SiO$_2$(101) (α-cristobalite, NH$_2$ coverage 4.9 nm⁻²), reaction N-H* + HfCl4 → N-HfCl3* + HCl, 1.63 nm² cell
functional: r2SCAN+rVV10
remark: not checked against measurements; the slab has a lower form; the surface is metastable, as it has a lower form
reaction energy with the products still adsorbed, referenced to the separated reactants: -0.59 eV
reaction energy including product desorption, relative to the separated reactants: -0.28 eV
byproduct desorption energy, E$_{des}$: 0.31 eV

Ag atom dissolved interstitially in amorphous Ti$_{37}$Al$_{27}$C$_{36}$, relaxed from the largest voids, mean over sites
functional: r2SCAN
remark: not checked against measurements; a learned potential made the glass; the glass settled further at some sites
formation energy with μ_Ag = E(bulk Ag): 0.85 eV

gaseous MoBr(CO)3⁺, triplet, cation of: bromotricarbonylmolybdenum
functional: PBE0-D3(BJ)//ωB97X-D3(BJ)
electronic spin-state splitting E$_{quintet}$ − E$_{triplet}$: 0.45 eV

Si$_{0.5}$Ge$_{0.5}$(100)(2×1) with one F per dimer atom, etch step (*Si)2(*SiF)GeF + H(g) → (*Si)2GeHF + *SiF• (H• breaking the Ge-Si dimer bond, from the Ge side), at a site where one Ge atom starts bonded to F at 1.74, Si at 2.40, Si at 2.41, Si at 2.46 Å, 1.22 nm² cell
functional: RPBE//r2SCAN+rVV10
remark: not checked against measurements; one random arrangement of the alloy
ΔE$_{rxn}$ (separated reactants → product): -1.09 eV

the gas-phase dissociative electron attachment e⁻ + W(C2H4)(CO)5 → W(CO)5⁻ + C2H4
functional: B2GP-PLYP-D3(BJ)//ωB97X-D3(BJ)
remark: not checked against measurements
thermochemical reaction threshold ΔE(0 K): -0.66 eV

O adsorbed on Rh(100), the most weakly bound atom of an adsorbed layer of 10.4 O atoms/nm² (6 per cell), with the others left on the surface, most stable site
functional: rev-vdW-DF2
remark: the layer reconstructs the surface, and other reconstructions may be lower
z(O) − z(top atoms of clean surface): 1.40 Å
distance between O and the closest Rh atom: 2.00 Å
distance from O to its nearest O neighbor in the adlayer: 2.83 Å
Bader charge on O: -0.68 e

[Ag(CN)$_2$]⁻ in aqueous solution, linear, singlet, ligand bound by 2 C; ligand, in any protonation state: cyanide
functional: B3LYP-D4/C-PCM with no outer waters
zero-point vibrational energy: 38.9 kJ/mol
CN of Ag: 2

clean Ge(001)-2×1, reaction C2H4(g) → C2H4* (addition to dangling bonds; one C atom bonds to each site) at neighbouring atoms of two dimers in one row (bare Ge and bare Ge), 2.56 nm² cell
functional: transition-state theory on HSE06-D3(BJ)//r2SCAN+rVV10
remark: r2SCAN+rVV10 missed its lab check on barriers
base-10 logarithm of the per-site rate (s⁻¹, per free site) of barrier crossing from the gas at 1 Torr and 300 °C: 3.7
base-10 logarithm of the per-site rate (s⁻¹, per free site) of barrier crossing from the gas at 1 Torr and 400 °C: 3.5
base-10 logarithm of the per-site rate (s⁻¹, per free site) of barrier crossing from the gas at 1 Torr and 500 °C: 3.3
log10(k/s⁻¹) from the adsorbed state at 300 °C: 8.6
log10(k/s⁻¹) from the adsorbed state at 400 °C: 9.1
log10(k/s⁻¹) from the adsorbed state at 500 °C: 9.5

the gas-phase dissociative ionization e⁻ + ZrF(NMe2)2 → ZrF(NMe2)⁺ + NMe2 + 2 e⁻
functional: B2GP-PLYP-D3(BJ)//ωB97X-D3(BJ)
remark: not checked against measurements
thermochemical reaction threshold ΔE(0 K): 10.18 eV

sigma-5 (210)[001] symmetric tilt grain boundary in fcc Cu with O impurity, one solute atom per 0.86 nm²
functional: RPBE
remark: the same calculation in r2SCAN missed its lab check
lowest segregation energy, referenced to an interstitial site in bulk Cu (negative values favour segregation): -0.99 eV

aminated monoclinic HfO2(001), with 3.8 bridging NH2 and 3.8 bridging OH per nm², band of the scissor of NH2 bonded to two Hf (4 modes per cell), 1.1 nm² cell
functional: r2SCAN+rVV10
remark: not checked against measurements
IR band intensity per simulation cell (electric field along the surface normal): 91 km/mol

gaseous SiMeEt, name: ethyl(methyl)silicon
functional: binary-encounter-Bethe (BEB) theory on Hartree-Fock orbitals with an ωB97M-V threshold
remark: not checked against measurements
total electron impact ionisation cross-section at 10 eV: 0.624 Å²
total electron impact ionisation cross-section at 12 eV: 1.29 Å²
total electron impact ionisation cross-section at 15 eV: 2.50 Å²
total electron impact ionisation cross-section at 20 eV: 5.35 Å²
total electron impact ionisation cross-section at 30 eV: 9.21 Å²
total electron impact ionisation cross-section at 50 eV: 12.0 Å²

reaction Al(N(CH3)2)2(EtCp)* → Al(N(CH3)2)2* + (EtCp)* on Al/Ni-terminated NiAl(110)
functional: rev-vdW-DF2
remark: this method missed its lab check; an earlier saddle may be higher
forward activation barrier from the adsorbed reactant: 0.66 eV
apparent activation barrier, referenced to the gas-phase reactant: -1.92 eV

gaseous RuO(OH), name: hydroxooxoruthenium
functional: ωB97M-V without VV10//ωB97X-D3(BJ)
remark: not checked against measurements; a ground state's spin is unsure
mean static electronic polarisability: 6.70 Å3

β-Si$_3$N$_4$(0001) with 6.0 NH$_2$/nm² and 6.0 NH/nm², gain peak (mostly the C-H stretch of CH3 bonded to N) in the infrared difference spectrum (after less before, reacting groups only, field normal to the surface, 20 cm-1 line width) of the step N-H* + Hf(NEtMe)4 → N-Hf(NEtMe)3* + HNEtMe, 1.5 nm² cell
functional: r2SCAN+rVV10
remark: not checked against measurements; the product may have lower forms
ΔI$_{IR}$ gained per cell (equal-height single line): 36 km/mol

gas-phase abstraction reaction of Cl atoms with Ga(CH$_3$)$_3$ to give Ga(CH$_2$)(CH$_3$)$_2$ and HCl
functional: ωB97X-D3(BJ)
R_C–H (reacting bond in reactant 1): 1.10 Å
Mayer bond order in reactant 1 of the C–H bond involved in the reaction: 0.95
Hirshfeld partial charge on the Ga atom of the first reactant: 0.52 e
partial charge on the reacting carbon atom of the first reactant (Hirshfeld): -0.29 e

single Au adatom on a freestanding 1T-PtSe$_2$ monolayer
functional: r2SCAN+rVV10 + spin-orbit coupling
remark: such values missed their lab check
(+1/0) CTL above the VBM: 0.22 eV
(+1/0) CTL below the CBM: 1.17 eV
ε(+1/0) − E$_{vac}$: -5.53 eV

t-phase ZrO$_2$ (space group P42/nmc) with 6.25 cation% Y and 6.25 cation% Ta, clamped to the polar phase's (001) plane at -2% biaxial strain, in its own lowest orientation, one quasi-random Zr28Y2Ta2O64 cell
functional: r2SCAN
remark: the same calculation in r2SCAN+rVV10 missed its lab check
relative energy (polar Pca2_1 film = 0): 9.2 meV per formula unit

SrF$_2$(111) surface, reaction Sr* + pyridine(g) → Sr(py)* (py = pyridine) at a top Sr atom (originally bonded to 7 F), 1.29 nm² cell
functional: RPBE//r2SCAN+rVV10
remark: not checked against measurements
ΔE of ligand uptake: -0.15 eV

In-Ga-Zn oxide (amorphous, 1:1:2 metal atomic ratio), O atom (neighbours Ga at 1.86 Å (which has 4 O), Zn at 1.99 Å (4 O), In at 2.17 Å (4 O), Zn at 2.21 Å (5 O); 3.74 Å from the defect) at an O vacancy (charge 0; the missing O was bonded to 2 In and 2 Zn; nearest metals Zn at 1.7 Å, In at 1.8 Å, In at 2.5 Å, Zn at 2.6 Å and Zn at 3.5 Å), 1 eV broadening, energy scale calibrated to ZnO's measured peak
functional: r2SCAN with half a core hole
remark: not checked against measurements; a learned potential made the glass
height of the only peak in the O K-edge absorption cross-section: 1.36 Mb

F-doped amorphous In-Ga-O (one F_O, In:Ga = 3:1), at an O site originally bonded to In at 2.06 Å, In at 2.07 Å, In at 2.10 Å
functional: HSE06 (relaxed in HSE06)
remark: a learned potential made the glass; not checked against measurements; one site in one model
V_O filling energy per ½F$_2$ (charge +2 vacant, +1 occupied, ε$_F$ at the CBM, negative if energy is released): -4.03 eV

decomposition of adsorbed CCCC to adsorbed CCC and adsorbed atomic carbon over the Ni-terminated (100) surface of δ-Ni$_2$Si (lattice constants b < a < c)
functional: r2SCAN+rVV10//rev-vdW-DF2
remark: not checked against measurements
energy of reaction with all species adsorbed separately: 0.80 eV

clean monoclinic ZrO$_2$($\bar{1}$11) surface, reaction Zr* + 2 Ga(CH3)3(g) → [2 Ga in Zr's place, with 2 CH3 adsorbed]* + Zr(CH3)4(g) at a top Zr atom (originally bonded to 6 O), 1.33 nm² cell
functional: RPBE//r2SCAN+rVV10
remark: not checked against measurements
reaction energy of the conversion: 4.14 eV

gaseous HNiPr2, name: diisopropylamine
functional: PBE0-D3(BJ)//ωB97X-D3(BJ)
vertical ionization energy: 8.23 eV
adiabatic IE: 7.54 eV

gas-phase reaction Mg(iPr-fmd)2 → Mg(iPr-fmd) + iPr-fmd, iPr-fmd: N,N'-diisopropylformamidinato
functional: ωB97M-V//PBE0-D3(BJ)
remark: not checked against measurements
bond strength as the dissociation enthalpy at T = 298 K: 451.6 kJ/mol
Gibbs free energy of reaction at 298 K and 1 bar: 388 kJ/mol
Gibbs free energy of reaction at 500 K and 1 bar: 342 kJ/mol
Gibbs free energy of reaction at 700 K and 1 bar: 296 kJ/mol

Pt4 cluster adsorbed on monolayer WSe$_2$, lowest heaped or upright form
functional: r2SCAN+rVV10
d$_{min}$(Pt-Pt) in the cluster: 2.54 Å
shortest interatomic distance to Se in the surface: 2.33 Å
sum of the Bader charges of the cluster atoms: -0.28 e
Hirshfeld net spin population N↑ − N↓ of the cluster: 1.8 Bohr magnetons
adhesion energy relative to the free cluster frozen in its supported geometry (positive = bound): 4.22 eV

gas-phase reaction MoCp(CO)2(NO) → MoCp(CO)(NO) + CO
functional: PBE0-D3(BJ)
remark: the same calculation in ωB97M-V missed its lab check; a ground state's spin is unsure
Δ$_r$H(298 K): 229.5 kJ/mol
ΔS$_{rxn}$ (298 K, 1 bar): 158 J/(mol K)

heavily B-doped Si$_3$Ge (P-4m2) with 0.694% substitution on the Si sublattice (2.5×10²⁰ cm⁻³), ordered alloy, periodic array of neutral dopants, site beside 4 Si, at the undoped r2SCAN lattice, site symmetry -42m, no spin-orbit coupling
functional: TASK on r2SCAN geometries
remark: the same calculation in HSE06 missed its lab check; another form is close in energy, and other methods may prefer it
rigid-band optical effective mass of the undoped host along the c axis at the same hole density: 0.284 m_e
rigid-band in-plane (⊥ c) optical effective mass of the undoped host at the same hole density: 0.287 m_e

F-adsorbed Ir(111) (θ = 7.9 F/nm², initially adsorbate-free surface), reaction 1/2 F2(g) → F(surface), 0.76 nm² cell
functional: r2SCAN+rVV10
remark: this method missed its lab check
average reaction energy from zero to this coverage: -2.63 eV
coverage-averaged reaction energy, 5.2 nm⁻² → this coverage: -2.59 eV

β-Ga2O3 (C2/m) with Al on 2.5% of the Ga sites (9.5×10²⁰ cm⁻³), periodic array of neutral dopants, site beside 6 O, at the undoped r2SCAN lattice, a competing form, moved to the site beside 4 O, site symmetry m
functional: r2SCAN
remark: not checked against measurements
energy relative to the preferred form with site symmetry m: 0.06 eV
mean NN distance d$_{NN}$ of Al: 1.774 Å
shortest Al nearest-neighbor distance: 1.765 Å
maximum nearest-neighbour distance of Al: 1.800 Å
distance of Al from the ideal lattice position: 0.01 Å

amorphous In-Zn-O with In:Zn = 1:2, H atom (neighbours Zn at 1.70 Å (which has 4 O), In at 1.96 Å (4 O); nearest O at 2.17 and 2.39 Å) at interstitial H (charge 0; as H on metal; nearest metals Zn at 1.7 Å, In at 2.0 Å, Zn at 2.3 Å, In at 2.8 Å and In at 2.9 Å)
functional: r2SCAN
remark: a learned potential made the glass; the structure isn't a minimum in HSE06; this form is never the stable one in HSE06
isotropic hyperfine constant A$_{iso}$ of ¹H: 575 MHz
¹H HFCC (smallest-magnitude principal component): 573 MHz
intermediate-magnitude principal value of the ¹H hyperfine tensor: 574 MHz
largest-magnitude eigenvalue of the ¹H hyperfine matrix: 578 MHz

Si$_4$O$_5$N$_2$ (amorphous), one NO molecule, at one cell's bottleneck, in a ring of 7 Si, 2 N and 5 O atoms, centred 1.81 Å from the nearest atom of the undisturbed glass, closest contact N to O 2.17 Å, at the transition state
functional: r2SCAN+rVV10
remark: a learned potential made the glass; the search can miss sites where the gas takes an electron or reacts
highest harmonic vibrational wavenumber of the guest in the rigid glass: 1900 cm^-1
2nd highest harmonic normal-mode frequency of the gas species with the glass network fixed: 370 cm^-1
3rd highest harmonic vibrational wavenumber of the guest in the rigid glass: 370 cm^-1
rigid-host harmonic frequency ω of guest mode 4 (in descending order of frequency): 240 cm^-1
rigid-host harmonic frequency ω of guest mode 5 (in descending order of frequency): 200 cm^-1